Computed values

| formula | symmetry | system | method | remark | result | experiment |
|---|---|---|---|---|---|---|
| La2Ru2GeSi | P4mm, tetragonal | at 6 GPa | HSE06 | - | density of states within about 0.2 eV of the Fermi level 0.634 states/eV per atom | - |
| HfZr2S4Se2 | P-3m1 | - | HISS | - | calculated smallest direct gap 2.447 eV | - |
| SrPdH2 | R-3m, rhombohedral | - | vdW-DF-cx | - | elastic Debye temperature 216.2 K | - |
| FePdPt2 | P4/mmm, tetragonal | uniaxially strained by -1.5% along [110] | PBEsol+DMFT | - | largest lasting moment of a d shell in the paramagnet 2.929 μB; largest instantaneous moment of a d shell 3.062 μB | - |
| MgCdZn4Se2Te4 | C222, orthorhombic | - | r2SCAN+SOC | - | mean electron mass 0.13 electron masses | - |
| zinc blende MgSe | - | (110) plane strained biaxially by -2.25%, remaining dimensions unchanged | HSE06 | - | calculated smallest direct gap 3.792 eV | unstrained MgSe (zinc blende, F-43m): band gap = 4.05 eV (300 K) |
| Zr2PbAsTe2 | P-4m2, tetragonal | - | rVV10 | - | lowest optical phonon at the zone centre (negative if imaginary) 59.89 cm⁻¹ | - |
| Lu2CoNi3 | R-3m | - | PET-OMat-S (machine-learned potential) | - | energy of formation -0.4 eV per atom | - |
| MgRuPdIn | F-43m | -1.6% biaxial strain in the (111) plane | HSE06 | - | calculated band gap 0.0 eV | - |
| BaSr5SSe3Te2 | Cm, monoclinic | - | r2SCAN | without LO-TO splitting | top optical phonon 193 cm⁻¹ | - |
| TaPtCoAl | P4mm | - | LDA | - | energy of formation -0.7 eV per atom | - |
| ScKTe2 | P-3m1, trigonal | - | r2SCAN | doubtful | mean electron mass 0.79 electron masses | - |
| YInSc2Ga2N6 | Cm, monoclinic | - | PET-OMat-S (machine-learned potential) | - | lowest optical phonon at the zone centre (negative if imaginary) 70.78 cm⁻¹ | - |
| MgYScPt2 | I-4m2 | +1% biaxial strain in the (001) plane | PET-OMat-S (machine-learned potential) | without LO-TO splitting | top optical phonon 326 cm⁻¹ | - |
| HfZrGe2As2 | P4mm, tetragonal | - | r2SCAN | - | elastic constant C33 234.6 GPa; elastic constant C44 48.47 GPa; Poisson's ratio (Hill average) 0.245; longitudinal speed of sound in a polycrystal 5.087 km/s; transverse speed of sound in a polycrystal 2.958 km/s; elastic Debye temperature 368.1 K | - |
| Zn3CdAs8 | P-3m1 | - | LDA | - | energy of formation 0.1 eV per atom | - |
| ScGaAl2N4 | R3m | +2.25% biaxial strain in the (0001) plane, other dimensions held | r2SCAN | - | energy relative to the unstrained cell 15.42 meV/atom; mean in-plane stress, positive in tension 9.225 GPa | - |
| K2Ca2AsP | P-4m2, tetragonal | - | PET-OMat-S (machine-learned potential) | - | lowest optical phonon at the zone centre (negative if imaginary) 56.05 cm⁻¹ | - |
| PNO | Cc | +3% biaxial strain in the (001) plane, other dimensions held | DSH | - | calculated smallest direct gap 8.802 eV | - |
| GeSi3 | P3m1, trigonal | (0001) biaxial strain, ε = +2.4% | LAK | - | energy relative to the unstrained cell 16.67 meV/atom; mean in-plane stress, positive in tension 5.055 GPa | - |
| LiAg3I4 | I-42m, tetragonal | (001) biaxial strain, ε = +1% | PBEsol | - | volume 33 Å³ per atom | - |
| Cu2Zn3O5 | R3m | - | HSEsol | - | calculated band gap 0.0 eV | - |
| LaPt4Al3 | R-3m, rhombohedral | (11-20) biaxial strain, ε = +0.75% | HSE06 | without LO-TO splitting | top optical phonon 354 cm⁻¹ | - |
| BaSrLa4Zn2O10 | I422, tetragonal | - | r2SCAN+D3(BJ)-ATM | - | hole mass (harmonic mean over directions) 1.064 m_e; highest zone-centre vibration of the computed cell 638.9 cm⁻¹; energy of mixing from BaLa2ZnO5 and SrLa2ZnO5 in the I4/mcm structure 0.712 meV/atom | - |
| CaFe2Al3 | P4/mmm | - | HSE06 | - | lowest optical phonon at the zone centre (negative if imaginary) 107.0 cm⁻¹ | - |
| CoNiCu8 | P2/m, monoclinic | - | HSE06 | - | energy of formation 0.0 eV per atom | - |
| SrInAlSe4 | P4/nbm, tetragonal | - | DD-r2SCANH | - | calculated band gap 3.0 eV | - |
| Hg6S5Se | P3m1, trigonal | - | PBEsol | - | energy of formation -0.2 eV per atom | - |
| MoSi2-type Zr2Pd | I4/mmm | - | r2SCAN | - | density 7.990 g/cm³; mean distance to the nearest neighbour 2.901 Å; lattice constant a 3.338 Å; lattice constant c 10.78 Å; mean distance from the Zr site to its 14 nearest neighbours 3.175 Å | a = 3.313, c = 10.916 Å (C11b); Zr2Pd (amorphous): density = 7.85 g/cm³ (melt-spun metallic glass, nominal composition) |
| HfTi2GeC4 | P3m1, trigonal | - | PBEsol | - | volume 13 Å³ per atom | - |
| BaSrO4 | Cmmm, orthorhombic | (100) plane strained biaxially by +1%, remaining dimensions unchanged | MACE-MPA-0 (machine-learned potential) | - | energy relative to the unstrained cell 1.909 meV/atom; mean in-plane stress, positive in tension 1.825 GPa | - |
| LiMoOsGa | F-43m | on the lattice of LiMoOsAl | PET-MAD-S 1.6 (machine-learned potential) | without LO-TO splitting | top optical phonon 417 cm⁻¹ | - |